Relaxed structures from a DFT study of these cases:
- the reaction Cu* + Br* + Hacac(g) → Cu(acac)* + HBr(g) at a top Cu atom (originally bonded to 3 Br) on CuBr(110)
- the reaction Cu(acac)* → Cu vacancy + Cu(acac)(g) at a top Cu atom (originally bonded to 3 Br) on CuBr(110)
- the reaction Cu* + Br* → Cu vacancy + CuBr(g) at a top Cu atom (originally bonded to 3 Br) on CuBr(110)
- the reaction Cu* + Br* + Hacac(g) → Cu vacancy + Cu(acac)(g) + HBr(g) at a top Cu atom (originally bonded to 3 Br) on CuBr(110)
- the vacancy left by removing a top Cu atom (originally bonded to 3 Br) and 1 Br on CuBr(110)
- the etch reaction CuBr(s) + Hacac(g) → Cu(acac)(g) + HBr(g) of bulk CuBr (F-43m)
- a top Cu atom (originally bonded to 3 Br) carrying 1 acac (the surface has 1 Br fewer) on CuBr(110)

They can include metastable forms and reference structures, such as a clean host or a free molecule. Learned potentials proposed many of the starting structures, and made any amorphous part.

A slab (Br39C5Cu40H7O2), relaxed in r2SCAN+rVV10 with the first 32 atoms held:
93
Lattice="13.7545 0 0 -4.5849 12.9679 0 0 0 27.5" pbc="T T F"
Br 12.509 0.682 6.001
Br 8.112 4.188 6
Br 3.34 7.166 6
Br -1.058 10.672 6
Br 5.654 1.017 6.257
Br 0.927 4.056 6.256
Br 10.239 7.501 6.258
Br 5.511 10.54 6.257
Cu -0.863 2.715 7.127
Cu 6.324 3.15 7.13
Cu 3.722 9.199 7.128
Cu -2.846 9.634 7.13
Cu 1.683 6.084 7.401
Cu 8.579 6.111 7.401
Cu -0.591 12.595 7.401
Cu 6.267 12.568 7.402
Cu 2.363 3.638 8.086
Cu 11.112 6.285 8.086
Cu 6.948 10.123 8.087
Cu 1.942 12.769 8.086
Cu 13.3 0.206 8.176
Br 8.934 0.932 8.152
Br 2.099 0.992 8.151
Cu 8.824 3.6 8.175
Cu 4.132 6.69 8.175
Br -0.235 7.415 8.151
Br 6.684 7.476 8.151
Cu -0.346 10.084 8.175
Br 11.373 3.94 8.522
Br 4.661 4.174 8.522
Br 2.203 10.424 8.522
Br 9.246 10.658 8.523
Cu 10.419 0.043 9.8
Cu 7.9 6.255 9.795
Cu 3.42 0.035 9.886
Cu 1.147 6.552 9.878
Br 1.126 4.104 10.221
Br 10.218 7.264 10.215
Br 5.706 10.567 10.239
Br 5.686 0.798 10.297
Br 12.608 0.877 10.41
Br 8.073 3.969 10.432
Br 3.391 7.371 10.357
Br -1.222 10.571 10.361
Cu 5.781 3.209 10.67
Cu -1.141 3.366 10.704
Cu 10.288 9.653 10.697
Cu 3.437 9.827 10.753
Br 9.132 0.654 11.944
Br 2.193 0.917 12.038
Br 6.961 7.259 12.028
Br -0.111 7.217 12.073
Br 4.398 4.276 12.339
Cu 2.008 3.497 12.382
Cu 11.065 6.751 12.383
Cu 6.225 9.567 12.392
Br 11.208 4.143 12.477
Cu 4.641 7.026 12.525
Cu -0.331 9.624 12.474
Br 8.923 10.489 12.457
Br 2.008 10.71 12.454
Cu 9.172 12.93 12.455
Cu 6.83 0.56 12.568
Cu -0.361 3.95 13.136
Cu 6.205 2.908 13.211
Cu -2.879 9.232 13.178
Cu 3.852 9.36 13.262
Cu 1.33 5.872 13.407
Cu 8.658 6.343 13.457
Cu -0.937 12.707 13.473
Cu 8.592 2.297 13.635
Cu 6.054 12.727 13.652
O 12.537 0.472 13.934
Br 3.13 7.279 14.322
Br 7.737 4.335 14.447
Br -1.285 10.589 14.437
Br 5.456 0.927 14.459
Br 5.61 10.551 14.452
Br 10.461 7.295 14.62
O 10.1 1.524 14.741
Br 1.332 3.847 14.7
H 1.257 0.788 14.881
C 12.894 0.788 15.134
H -3.999 12.244 15.468
C 0.509 0.364 15.558
C 10.747 1.876 15.786
C 12.072 1.481 16.024
H 9.977 3.759 16.378
H 0.745 0.661 16.579
C 10.046 2.744 16.782
H 9.023 2.393 16.93
H 12.498 1.738 16.984
H 10.572 2.786 17.734

A slab (Br39C5Cu40H7O2), relaxed in r2SCAN+rVV10 with the first 32 atoms held:
93
Lattice="13.7545 0 0 -4.5849 12.9679 0 0 0 27.5" pbc="T T F"
Br 12.509 0.682 6.001
Br 8.112 4.188 6
Br 3.34 7.166 6
Br -1.058 10.672 6
Br 5.654 1.017 6.257
Br 0.927 4.056 6.256
Br 10.239 7.501 6.258
Br 5.511 10.54 6.257
Cu -0.863 2.715 7.127
Cu 6.324 3.15 7.13
Cu 3.722 9.199 7.128
Cu -2.846 9.634 7.13
Cu 1.683 6.084 7.401
Cu 8.579 6.111 7.401
Cu -0.591 12.595 7.401
Cu 6.267 12.568 7.402
Cu 2.363 3.638 8.086
Cu 11.112 6.285 8.086
Cu 6.948 10.123 8.087
Cu 1.942 12.769 8.086
Cu 13.3 0.206 8.176
Br 8.934 0.932 8.152
Br 2.099 0.992 8.151
Cu 8.824 3.6 8.175
Cu 4.132 6.69 8.175
Br -0.235 7.415 8.151
Br 6.684 7.476 8.151
Cu -0.346 10.084 8.175
Br 11.373 3.94 8.522
Br 4.661 4.174 8.522
Br 2.203 10.424 8.522
Br 9.246 10.658 8.523
Cu 10.419 0.042 9.8
Cu 7.9 6.25 9.79
Cu 3.417 0.038 9.89
Cu 1.148 6.552 9.878
Br 1.124 4.104 10.221
Br 10.218 7.263 10.215
Br 5.707 10.566 10.242
Br 5.685 0.801 10.297
Br 12.607 0.877 10.411
Br 8.073 3.966 10.432
Br 3.392 7.371 10.358
Br -1.225 10.572 10.359
Cu 5.78 3.212 10.674
Cu -1.143 3.365 10.705
Cu 10.289 9.652 10.699
Cu 3.439 9.827 10.755
Br 9.131 0.661 11.945
Br 2.19 0.919 12.039
Br 6.972 7.246 12.027
Br -0.112 7.22 12.071
Br 4.396 4.281 12.34
Cu 2.007 3.502 12.381
Cu 11.067 6.754 12.382
Cu 6.196 9.529 12.391
Br 1.998 10.716 12.446
Br 11.207 4.144 12.478
Cu 4.65 7.058 12.528
Cu -0.338 9.626 12.474
Br 8.922 10.485 12.459
Cu 9.171 12.921 12.458
Cu 6.828 0.573 12.564
Cu -0.363 3.953 13.136
Cu 6.2 2.915 13.216
Cu -2.879 9.237 13.179
Cu 3.829 9.373 13.272
Cu 1.328 5.875 13.405
Cu 8.668 6.337 13.466
Cu -0.937 12.711 13.473
Cu 8.591 2.304 13.637
Cu 6.049 12.739 13.66
O 12.537 0.472 13.937
Br 3.129 7.281 14.322
Br -1.283 10.593 14.44
Br 5.606 10.558 14.439
Br 5.457 0.93 14.46
Br 7.734 4.338 14.455
Br 10.47 7.297 14.623
O 10.1 1.531 14.747
Br 1.332 3.851 14.7
H 1.259 0.78 14.872
C 12.897 0.795 15.133
H -4.004 12.247 15.479
C 0.512 0.369 15.557
C 10.752 1.889 15.786
C 12.079 1.497 16.021
H 9.997 3.779 16.377
H 0.752 0.677 16.573
C 10.055 2.763 16.78
H 9.029 2.422 16.925
H 12.508 1.76 16.977
H 10.579 2.8 17.734

A slab (Br39C5Cu40H7O2), relaxed in r2SCAN+rVV10 with the first 32 atoms held:
93
Lattice="13.7545 0 0 -4.5849 12.9679 0 0 0 27.5" pbc="T T F"
Br 12.509 0.682 6.001
Br 8.112 4.188 6
Br 3.34 7.166 6
Br -1.058 10.672 6
Br 5.654 1.017 6.257
Br 0.927 4.056 6.256
Br 10.239 7.501 6.258
Br 5.511 10.54 6.257
Cu -0.863 2.715 7.127
Cu 6.324 3.15 7.13
Cu 3.722 9.199 7.128
Cu -2.846 9.634 7.13
Cu 1.683 6.084 7.401
Cu 8.579 6.111 7.401
Cu -0.591 12.595 7.401
Cu 6.267 12.568 7.402
Cu 2.363 3.638 8.086
Cu 11.112 6.285 8.086
Cu 6.948 10.123 8.087
Cu 1.942 12.769 8.086
Cu 13.3 0.206 8.176
Br 8.934 0.932 8.152
Br 2.099 0.992 8.151
Cu 8.824 3.6 8.175
Cu 4.132 6.69 8.175
Br -0.235 7.415 8.151
Br 6.684 7.476 8.151
Cu -0.346 10.084 8.175
Br 11.373 3.94 8.522
Br 4.661 4.174 8.522
Br 2.203 10.424 8.522
Br 9.246 10.658 8.523
Cu 3.444 0.007 9.849
Cu 7.911 6.31 9.829
Cu 1.196 6.578 9.841
Cu 5.668 12.964 9.889
Br 1.158 4.13 10.223
Br 10.203 7.307 10.187
Br 5.68 10.536 10.24
Br 5.696 0.819 10.271
Br -1.293 10.572 10.345
Br 12.553 0.81 10.388
Br 8.02 3.975 10.424
Br 3.416 7.372 10.359
Cu -1.026 3.206 10.737
Cu 5.689 3.218 10.732
Cu 10.165 9.681 10.814
Cu 3.426 9.817 10.822
Br 2.358 0.944 12.042
Br -0.028 7.249 12.038
Br 6.95 7.308 12.013
Br 9.167 0.541 12.124
Cu -2.443 7.558 12.285
Cu 1.974 3.462 12.441
Br 11.232 4.224 12.359
Br 4.324 4.313 12.373
Br 1.878 10.729 12.407
Br 8.744 10.718 12.405
Cu 6.758 0.527 12.489
Cu 0.088 1.484 12.511
Cu -0.579 9.603 12.496
Cu 6.207 9.66 12.479
Cu 4.66 7.443 12.574
Cu 8.418 2.66 12.757
Cu -0.352 3.929 13.148
Cu 5.966 2.85 13.269
Cu -3.144 9.673 13.359
Cu 3.773 9.655 13.374
Cu 1.332 5.898 13.466
Cu 8.434 6.303 13.596
Cu -0.829 12.789 13.601
Cu 10.766 2.395 13.689
O 12.542 1.353 13.955
Br 3.081 7.372 14.309
Br 7.736 4.202 14.394
Br 10.305 7.426 14.434
H -3.957 12.441 14.413
Br -1.298 10.655 14.519
Br 5.622 0.875 14.577
Br 5.588 10.478 14.581
Br 1.299 3.938 14.796
C 12.77 0.697 15.063
C 0.396 0.155 15.237
H 1.119 0.975 15.195
O 9.921 1.67 15.228
C 11.819 0.475 16.041
C 10.467 0.895 16.061
H -4.069 12.589 16.178
H 4.436 12.487 16.746
H 7.554 12.834 16.875
C 9.574 0.373 17.148
H 8.847 1.136 17.426
H 10.13 0.036 18.02

A slab (Br39C5Cu40H7O2), relaxed in r2SCAN+rVV10 with the first 32 atoms held:
93
Lattice="13.7545 0 0 -4.5849 12.9679 0 0 0 27.5" pbc="T T F"
Br 12.509 0.682 6.001
Br 8.112 4.188 6
Br 3.34 7.166 6
Br -1.058 10.672 6
Br 5.654 1.017 6.257
Br 0.927 4.056 6.256
Br 10.239 7.501 6.258
Br 5.511 10.54 6.257
Cu -0.863 2.715 7.127
Cu 6.324 3.15 7.13
Cu 3.722 9.199 7.128
Cu -2.846 9.634 7.13
Cu 1.683 6.084 7.401
Cu 8.579 6.111 7.401
Cu -0.591 12.595 7.401
Cu 6.267 12.568 7.402
Cu 2.363 3.638 8.086
Cu 11.112 6.285 8.086
Cu 6.948 10.123 8.087
Cu 1.942 12.769 8.086
Cu 13.3 0.206 8.176
Br 8.934 0.932 8.152
Br 2.099 0.992 8.151
Cu 8.824 3.6 8.175
Cu 4.132 6.69 8.175
Br -0.235 7.415 8.151
Br 6.684 7.476 8.151
Cu -0.346 10.084 8.175
Br 11.373 3.94 8.522
Br 4.661 4.174 8.522
Br 2.203 10.424 8.522
Br 9.246 10.658 8.523
Cu 7.908 6.31 9.83
Cu 1.192 6.583 9.846
Cu 3.445 0.009 9.85
Cu 5.67 12.962 9.886
Br 1.159 4.134 10.225
Br 10.201 7.307 10.186
Br 5.681 10.536 10.242
Br 5.697 0.816 10.275
Br -1.292 10.572 10.345
Br 12.553 0.807 10.389
Br 8.021 3.975 10.423
Br 3.412 7.377 10.357
Cu -1.022 3.203 10.732
Cu 5.693 3.215 10.73
Cu 10.17 9.675 10.827
Cu 3.429 9.826 10.831
Br 2.36 0.944 12.043
Br -0.038 7.254 12.043
Br 6.946 7.305 12.014
Br 9.171 0.543 12.123
Cu -2.462 7.568 12.289
Cu 1.976 3.461 12.44
Br 11.233 4.217 12.354
Br 4.326 4.318 12.368
Br 1.885 10.729 12.417
Br 8.748 10.714 12.411
Cu 6.766 0.529 12.496
Cu 0.088 1.481 12.512
Cu -0.585 9.616 12.499
Cu 6.197 9.648 12.478
Cu 4.649 7.4 12.57
Cu 8.417 2.66 12.756
Cu -0.352 3.926 13.146
Cu 5.969 2.86 13.269
Cu 3.769 9.619 13.38
Cu -3.141 9.682 13.376
Cu 1.317 5.902 13.469
Cu 8.451 6.317 13.587
Cu -0.832 12.782 13.601
Cu 10.764 2.39 13.685
O 12.542 1.354 13.955
Br 3.079 7.364 14.316
Br 7.743 4.212 14.384
Br 10.314 7.429 14.449
H -3.959 12.44 14.424
Br -1.292 10.655 14.532
Br 5.615 0.883 14.572
Br 5.581 10.476 14.575
Br 1.3 3.938 14.794
C 12.77 0.703 15.065
C 0.396 0.161 15.242
H 1.12 0.981 15.19
O 9.917 1.668 15.225
C 11.819 0.483 16.044
C 10.465 0.899 16.062
H -4.067 12.604 16.187
H 4.475 12.46 16.772
H 7.554 12.844 16.879
C 9.575 0.38 17.152
H 8.819 1.125 17.397
H 10.131 0.089 18.041
